Computed values

compound	space group	case	functional	remark	result
bulk CuI	F-43m	etch reaction CuI(s) + HNMe2(g) → Cu(NMe2)(g) + HI(g)	RPBE//r2SCAN+rVV10	only r2SCAN+rVV10 has a lab check's verdict	overall reaction energy, normalized per atom removed 3.23 eV
cubic MgO (magnesium oxide)	Fm-3m	C replacing O (C_O), charge +2, spin 1, about C2v symmetry	r2SCAN on HSE06 geometries	such values missed their lab check; this charge is never the stable one; not corrected for spin contamination; values under 150 MHz may be the supercell's	spin-spin dipolar zero-field splitting parameter D 23380 MHz; absolute value of the rhombic ZFS parameter E (spin-spin part) 43 MHz
hydroxylated α-cristobalite SiO₂(101) (single silanols, 4.9 OH/nm²)	-	band of the bend of OH bonded to Si (mixed with the motion of the slab's own bonds; Si-O stretch of OH bonded to Si; the 3rd highest in wavenumber of 3 such; one mode per cell) at the reacting site after the step Mo(CO)6 → Mo(CO)5* + CO, 1.6 nm² surface cell	r2SCAN+rVV10	not checked against measurements; the product may have lower forms; less sure, as it couples to atoms that were held	infrared intensity per cell for polarization perpendicular to the surface 39 km/mol
alpha-zirconium monosilicide	Pnma	r2SCAN-relaxed structure, b < c < a	HSE06 + Boltzmann transport with a constant relaxation time	the same calculation in r2SCAN missed its lab check on Hall coefficients for a constant mean free path; a component's sign depends on the scattering that is assumed	normal Hall coefficient at 295 K (low field along a, negative for n-type conduction) -13.9 ×10⁻¹⁰ m³/C; ordinary low-field Hall coefficient RH for B ∥ b at 295 K (negative for electrons) -30.4 ×10⁻¹⁰ m³/C; low-field ordinary Hall coeff. (295 K, B ∥ c, n-type negative) -10.2 ×10⁻¹⁰ m³/C; directional mean of the ordinary Hall coefficient for ωcτ ≪ 1 at 295 K (RH < 0 for electrons) -18.2 ×10⁻¹⁰ m³/C
Si₃H₈* dissociation to SiH₃SiH₂SiH₂* + H* on Si-terminated RhSi(011), a MnP-type structure indexed with b < a < c	-	-	RPBE//rev-vdW-DF2	not checked against measurements	reaction energy with each species adsorbed separately -1.07 eV
H interstitial near the m-HfO₂(001)/a-SiO₂ interface	-	on the a-SiO₂ side, 1.6 Å from interface 1, bonds: 1 O at charge +1, 1 Si at charge -1	TASK	one site in one model; shallow levels aren't counted; includes a wider rearrangement of the stack	thermodynamically stable charge state at EF = E_VBM of monoclinic HfO₂ 1 e; stable charge state for a Fermi level at the conduction band bottom of monoclinic HfO₂ -1 e
a regular Hf-O bond near the interface of amorphous HfO2 on amorphous In2O3	-	1.5 Å into the amorphous HfO2 from interface 2, total charge 0, reaction: among the atoms of Hf-O + H2, a step that breaks In-O, In-O, In-O, In-O, In-O, O-Hf and H-H and forms In-O, In-O, In-O, In-O, In-O, In-O, In-O, O-H and O-H	HISS	one path at one site in one model; a more direct path may be much lower; an end point may not be fully relaxed; may include a change elsewhere in the stack; more than one step, with one saddle converged; not checked against measurements	activation barrier in the forward direction 1.33 eV
gaseous AlCl(OEt)	-	name: chloro(ethoxo)aluminium	binary-encounter-Bethe (BEB) theory on Hartree-Fock orbitals with an ωB97M-V threshold	not checked against measurements	Maxwellian-averaged ionization rate coefficient at an electron temperature of 2 eV 3.7e-16 m³/s; Maxwellian-averaged ionization rate coefficient at an electron temperature of 3 eV 2.7e-15 m³/s; Maxwellian-averaged ionization rate coefficient at an electron temperature of 5 eV 1.7e-14 m³/s; Maxwellian-averaged ionization rate coefficient at an electron temperature of 10 eV 8.7e-14 m³/s
amorphous oxide with a metal composition of In:Ga:Zn = 2:1:3	-	O atom (bonded to 2 In and 2 Zn; 2.78 Å from the defect) at an O vacancy (charge 0; the missing O was bonded to 1 In and 2 Zn; nearest metals In at 1.2 Å, Zn at 2.3 Å, Zn at 2.4 Å, In at 3.0 Å and Zn at 3.1 Å)	HSE06 on r2SCAN geometries	such values missed their lab check; a learned potential made the glass; includes a lasting rearrangement of the glass	NQCC C_Q for ¹⁷O 3.15 MHz
trigonal V₂N (divanadium nitride)	P-31m	Hᵢ diffusion, highest saddle point for diffusion in the (001) plane, H coordinated by 3 V	DFT-r2SCAN	-	lower H vibrational frequency ħω normal to the jump path in a rigid host lattice 179 meV; higher vibrational energy ħω of H perpendicular to the migration path (host atoms fixed) 269 meV
tetragonal Mo₂N (dimolybdenum nitride)	I4₁/amd	random substitution of molybdenum by silicon, 6.2 defects per 100 lattice sites, i.e. 9% of the Mo sublattice	r2SCAN on PBEsol geometries	the perfect host distorts too; even the perfect host changes shape in PBEsol, so it may not keep this structure; a cell changed shape, which a film might not allow	Fermi-level DOS per atom 0.49 states/(eV atom)
bare Mo(110)	-	surface Mo atom (bonded to 10 Mo, and to W of the adsorbate; level with the adsorbate-free surface's top heavy atom; one of 2 alike) beside the adsorbed product of the step WF4* → WF3* + F* (earlier: WF6 dissociates at its bond to F, then the fragment gives F to the face), coverage 0.89 per nm²	RPBE ΔSCF on r2SCAN+rVV10 geometries	its lab check passed, but had no case like this; the product may have lower forms	Fermi-referenced Mo 3d5/2 XPS binding energy calibrated to a single measured peak 227.55 eV; binding energy offset of the molybdenum 3d5/2 photoemission peak from the substrate's own peak -0.35 eV
amorphous In-Ga oxide (In:Ga = 1:1)	-	O atom (bonded to 2 In and 1 Ga; 3.61 Å from the defect) at interstitial H (charge -1; as a hydroxyl; nearest metals Ga at 2.4 Å, Ga at 2.4 Å, Ga at 2.6 Å, In at 2.9 Å and In at 3.1 Å)	LAK on r2SCAN geometries	such values missed their lab check; a learned potential made the glass; it may ionize in a larger cell; metals trap two of the electrons, and in HSE06 such forms are almost never as stable as charge +1; includes a lasting rearrangement of the glass; the sign means little, as η is near 1	NQCC C_Q for ¹⁷O 5.37 MHz
single Ti adatom on free-standing pristine monolayer 1H-MoS₂ under 6% biaxial tensile strain	-	-	HSE06+rVV10 on r2SCAN+rVV10 geometries	not checked against measurements; may not be converged; a trap on the path costs more to leave; the highest hop lies on one face, not in the crossing	through-sheet diffusion barrier from where the atom lands 0.57 eV
diamond cubic silicon	-	interstitial Si (Siᵢ), charge +2, Td symmetry, atom: the defect's Si, with 10 Si as neighbours	DFT-r2SCAN	-	largest principal self-force constant with all other atoms frozen 6.02 eV/Å²; on-site IFC (intermediate axis, other atoms fixed) 6.00 eV/Å²; lowest eigenvalue of the single-atom Hessian (all other atoms frozen) 5.98 eV/Å²
amorphous Ga-Zn-O with Ga:Zn = 5:1	-	O atom (bonded to 3 Ga; 3.16 Å from the defect) (the lower in coupling of 2 such) at interstitial H (charge +1; as a hydroxyl; nearest metals Ga at 2.5 Å, Ga at 2.5 Å, Zn at 2.6 Å, Zn at 2.9 Å and Ga at 3.1 Å)	LAK on r2SCAN geometries	such values missed their lab check; a learned potential made the glass	NQCC C_Q for ¹⁷O 3.29 MHz
amorphous MoO₃ with an OH density of 4.1 nm⁻², as a model of native Mo oxide	-	reaction MoCl5 → MoCl4* + Cl* at a full inhibitor layer of aniline (bound by aniline + OH* → C6H6N* + H2O; 2.7 per nm²), surface cell area 1.46 nm²	optB88-vdW//r2SCAN+rVV10	not checked against measurements; one patch of a glass that a learned potential made	reaction energy to the adsorbed products, relative to the separated reactants -1.14 eV
gas-phase reaction TaCl4(SMe) → TaCl4 + SMe	-	-	a collision-limit estimate on ωB97M-V//PBE0-D3(BJ)	not checked against measurements	log₁₀ of the upper-bound high-pressure-limit rate coefficient in s⁻¹ at 200 °C -8.7; log₁₀ of the upper-bound high-pressure-limit rate coefficient in s⁻¹ at 300 °C -3.9; log₁₀ of the upper-bound high-pressure-limit rate coefficient in s⁻¹ at 400 °C -0.6
bare Ru(0001)	-	surface Ru atom (bonded to 9 Ru, and to F of the adsorbate; level with the adsorbate-free surface's top heavy atom; one of 3 alike) beside intact adsorbed TaF5, coverage 0.99 per nm²	r2SCAN+rVV10	-	length of the shortest ruthenium–ruthenium bond 2.59 Å; longest Ru–Ru bond length 2.74 Å; Ru(surface)-F(adsorbate) bond distance 2.23 Å
an O vacancy in amorphous In-Ga-Zn oxide (In:Ga:Zn = 1:1:2)	-	162-atom sample no. 8	DFT-r2SCAN	a learned potential made the glass; not checked against measurements; corrected for the glass's own relaxation	long-range Em from the lowest-energy site in the +2 charge state 1.02 eV
SiH₂I₂ adsorbed on the bare a-InGaZnO₄ surface (a = amorphous)	-	intact molecule, surface coverage 0.86 nm^-2	r2SCAN+rVV10	one small patch, and a learned potential made the glass; at best metastable, as a reacted form is lower in r2SCAN+rVV10	surface deformation energy 1.54 eV; adsorbate deformation energy 2.54 eV; interaction energy (E_int) of the distorted fragments, adsorbate and surface -5.83 eV; nonlocal dispersion contribution to the adsorption energy -0.58 eV; ΔZPE of adsorption 0.04 eV; highest normal-mode wavenumber of the adsorbate in the harmonic approximation 2254 1/cm
two-atom system of uncharged Be and Nb in free space	-	lowest state found, referenced to the free atoms	scalar-relativistic Hartree-Fock	not checked against measurements	pair potential V(r) at r = 0.35 Å 1013.7 eV; pair potential V(r) at r = 0.4 Å 719.7 eV; pair potential V(r) at r = 0.45 Å 521.9 eV; pair potential V(r) at r = 0.5 Å 387.0 eV; pair potential V(r) at r = 0.6 Å 226.4 eV; pair potential V(r) at r = 0.7 Å 140.2 eV
SiClF₃(ads) on Si-terminated TiSi₂(111), C54 phase	-	-	rev-vdW-DF2	-	intramolecular F–Si bond length of the adsorbed species 1.58 Å; intramolecular Si–Cl bond length of the adsorbed species 2.01 Å
the gas-phase reaction CH3NNH → CH3 + NHN	-	-	r2SCAN-D4//PBE0-D3(BJ)	-	reaction enthalpy at 298 K 187.9 kJ mol⁻¹